DFT results

formula	space group	system	functional	remark	largest spin moment on one atom [μB]
Hf₄Cr₂CN₅	P3̄m1	-	DFT-HSE06	-	2.842
SrV₂P₄O₁₄	P1̄	-	DFT-r2SCAN	-	1.876
FeSeO₃F	P2₁/c	-	DFT-PBEsol	not the ground state	3.886
Rb₂OsCl₄Br₂	I4/mmm	(100) surface, 10.7 Å thick	DFT-HSE06	-	1.640
double perovskite MgNd₂TiO₆	-	(010) surface, 8.4 Å thick	DFT-PBEsol	-	2.880
FeTi2O5	Cmcm	(001) surface, 10.0 Å film	HLE16	-	3.664
gadolinium orthoniobate	C2/c	(110) surface, 9.6 Å thick	DFT-r2SCAN	-	6.930
CeTeCl	-	(001) surface slab, ca. 8 Å thick, outermost tellurium exchanged for oxygen	HSE12s	-	0.994
UNI	P4/nmm	nanosheet, 1 layer thick	rVV10	-	1.594
Zr₂CoS₄	Cm	(010) surface, 8.9 Å thick	HSE12s	-	1.914
Ba2V3O9	P21	-	TASK	-	1.092
lithium manganese borate	P6̄	-	r²SCAN+rVV10	not the ground state	4.282